DFT results

We ran r²SCAN on the (11-21) face of LaCoNiIr3 [P-6m2, no. 187] and found that its specific surface energy is 2.05 J/m2.

When the (331) surface of HgGa6GeAs8 [F-43m] is calculated with r²SCAN, the specific surface energy is 0.70 J/m2.